Calculated properties

1. Ge(110), with one H on each top Ge atom, etch step (*Ge)(*GeH)2GeF + H2O(g) → (*GeH)2GeF(OH) + *GeH (H2O breaking the Ge-Ge back bond), 1.36 nm² cell: r2SCAN+rVV10 (remark: its k-points omit Γ, so the gap may be too wide) calculated initial thin-slab band gap including surface states 2.13 eV, calculated electronic gap of the thin slab model at the TS geometry, counting surface states 1.92 eV, calculated thin-slab energy gap with the products still on the surface, taking surface states into account 2.15 eV
2. bare (110)-oriented GaAs substrate, etch step (*As)2(*AsF)GaF → the surface without it + GaF(g) (GaF leaving; once the site has reacted with 1 F2), simulation box with 1.35 nm² in-plane area: HSE06-D3(BJ)//r2SCAN+rVV10 (remark: its k-points omit Γ, so the gap may be too wide) calculated initial thin-slab band gap including surface states 2.06 eV, highest occupied level of the slab relative to the vacuum level before reaction -6.15 eV, lowest unoccupied level of the slab relative to the vacuum level before reaction -4.09 eV, calculated post-step slab gap (thin slab, incl. surface states, free of gaseous products) 1.77 eV, E_HOMO − E_vac of the slab (after the step, any gaseous product desorbed) -5.81 eV, lowest unoccupied energy level of the slab relative to vacuum after the reaction step and removal of any gaseous product -4.04 eV
3. α-quartz SiO2(10-10) with 7.6 vicinal silanols per nm², etch step (*O)2SiF2 + HF(g) → (*O)SiF3 + *OH (HF breaking the Si-O back bond; once the site has reacted with 1 HF), 1.31 nm² cell: HSE06-D3(BJ)//r2SCAN+rVV10 calculated initial thin-slab band gap including surface states 7.31 eV, highest occupied level of the slab relative to the vacuum level before reaction -9.23 eV, lowest unoccupied level of the slab relative to the vacuum level before reaction -1.92 eV, calculated electronic gap of the thin slab model at the TS geometry, counting surface states 7.14 eV, calculated thin-slab energy gap with the products still on the surface, taking surface states into account 7.15 eV
4. amorphous Si₃N₄ surface terminated with 4.3 NH₂ and 4.3 NH per nm², etch step (*N)3Si(OH) + H2O(g) → (*N)2Si(OH)2 + *NH (H2O breaking the Si-N back bond), reacting Si: initial d(Si-O) = 1.65 Å, d(Si-N) = 1.74, 1.75, 1.77 Å, 1.77 Å bond broken, 1.16 nm² supercell: r2SCAN+rVV10 (remark: its edge-sharing tetrahedra may be unusually reactive; one patch of a glass that a learned potential made; one site of one small amorphous model; the surface is metastable, as it has a lower form) calculated thin-slab energy gap with the products still on the surface, taking surface states into account 3.74 eV
5. otherwise hydrogen-terminated Si(110) surface, reaction Ge2H5* + H* → GeH2* + GeH4(g) (elimination from an adsorbed fragment; the group's GeH3 leaves with the other site's H, and its Ge atom bonds to that site) at two bonded surface atoms (Si-Ge2H5 and Si-H), simulation box cross-sectional area: 1.25 nm2: HSE06-D3(BJ)//r2SCAN+rVV10 (remark: its k-points omit Γ, so the gap may be too wide) calculated band gap of the thin slab before the reaction step (surface states included) 2.49 eV, highest occupied level of the slab relative to the vacuum level before the reaction -5.57 eV, slab LUMO energy relative to vacuum before the reaction step -3.07 eV, calculated E_LUMO − E_HOMO of the thin slab after the step (surface states counted, any volatile product removed) 2.35 eV, energy of the slab's highest occupied state with respect to vacuum after reaction and desorption of any gaseous byproduct -5.33 eV, slab LUMO energy relative to vacuum after the reaction step (any gaseous product removed) -2.97 eV
6. H-terminated Si(001)-(2×1) under +1.5% biaxial strain, neutral Sb atom on Si's site, simulation box cross-sectional area: 2.44 nm2: HSE06-D3(BJ)//r2SCAN+rVV10 (remark: a state is metallic, and so sensitive to the k-mesh; its electronic state is in doubt; its k-points omit Γ, so the gap may be too wide) calculated gap of the thin slab with its surface states (with Sb in the fourth atomic layer (between the dimer rows)) 0.09 eV, calculated gap of the thin slab with its surface states (with Sb in the fourth atomic layer (under a dimer row)) 0.10 eV, calculated slab Eg with surface states, Sb in layer 6 0.09 eV, calculated gap of the thin slab with its surface states (with Sb in the ninth atomic layer) 0.09 eV
7. clean AlAs(001)-c(4×4)β, reaction Sb2(g) → Sb2* (adsorption of a growth species), 1.28 nm² cell: r2SCAN+rVV10 (remark: a bond of the slab itself opens; its k-points omit Γ, so the gap may be too wide) calculated thin-slab gap with surface states, substrate before adsorption 1.18 eV
8. (100)-oriented Si₀.₅Ge₀.₅ with every surface dimer passivated as Si–OH and Ge–H, on alternate sides of the dimer row, etch step (*GeH)(*Si)2Si(OH) + HF(g) → (*GeH)(*Si)2SiF + H2O(g) (HF replacing OH), target Si bound before the step to O at 1.66 Å, Ge at 2.47 Å and two Si neighbours at 2.35 and 2.36 Å, 1.66 Å bond severed, in-plane cell area 1.22 nm²: HSE06-D3(BJ)//r2SCAN+rVV10 (remark: its k-points omit Γ, so the gap may be too wide; one random arrangement of the alloy) calculated initial thin-slab band gap including surface states 1.89 eV, highest occupied level of the slab relative to the vacuum level before reaction -4.99 eV, lowest unoccupied level of the slab relative to the vacuum level before reaction -3.10 eV, calculated electronic gap of the thin slab model at the TS geometry, counting surface states 1.90 eV, calculated post-step slab gap (thin slab, incl. surface states, free of gaseous products) 1.89 eV, E_HOMO − E_vac of the slab (after the step, any gaseous product desorbed) -5.17 eV
9. fluorinated α-Al2O3(1-102), with 8.2 terminal F and 8.2 bridging F per nm², etch step *AlF + HF(g) → *AlF-F + H (on 1 O), where F is shared with Al and Al (HF splitting its H-F bond), at a site with one Al that starts bonded to O at 1.83, O at 1.85, O at 1.88, O at 1.94, O at 2.00 and F at 1.93 Å, 1.22 nm² cell: HSE06-D3(BJ)//r2SCAN+rVV10 (remark: the surface is metastable, as it has a lower form) calculated initial thin-slab band gap including surface states 7.51 eV, highest occupied level of the slab relative to the vacuum level before reaction -12.46 eV, lowest unoccupied level of the slab relative to the vacuum level before reaction -4.95 eV
10. (0001) face of 4H-SiC with one hydrogen atom bonded to every surface silicon atom, etch step (*C)3Si• + HCl(g) → (*C)3SiCl + H(g) (the dangling bond taking Cl from HCl), simulation box with 0.98 nm² in-plane area: HSE06-D3(BJ)//r2SCAN+rVV10 (remark: on the hexagonally stacked one of this polytype's two terraces) calculated initial thin-slab band gap including surface states 2.21 eV, highest occupied level of the slab relative to the vacuum level before reaction -5.63 eV, lowest unoccupied level of the slab relative to the vacuum level before reaction -3.42 eV, calculated electronic gap of the thin slab model at the TS geometry, counting surface states 1.82 eV, calculated post-step slab gap (thin slab, incl. surface states, free of gaseous products) 3.42 eV, E_HOMO − E_vac of the slab (after the step, any gaseous product desorbed) -6.67 eV
11. bare bixbyite Y2O3(111), etch step *OH + *OH → *O + H2O(g) (H2O forming from OH and a neighbouring OH; once the site has reacted with 2 HCl), 1.94 nm² cell: HSE06-D3(BJ)//r2SCAN+rVV10 (remark: the initial surface may have a lower form) calculated initial thin-slab band gap including surface states 4.38 eV, highest occupied level of the slab relative to the vacuum level before reaction -6.49 eV, lowest unoccupied level of the slab relative to the vacuum level before reaction -2.11 eV
12. bare monoclinic ZrO2(001), etch step *ZrF2 + *O + HF(g) → *ZrF2-F + *O-H (HF splitting its H-F bond; once the site has reacted with 2 HF), 1.07 nm² cell: HSE06-D3(BJ)//r2SCAN+rVV10 (remark: the surface is metastable, as it has a lower form) calculated initial thin-slab band gap including surface states 5.07 eV, highest occupied level of the slab relative to the vacuum level before reaction -8.38 eV, lowest unoccupied level of the slab relative to the vacuum level before reaction -3.31 eV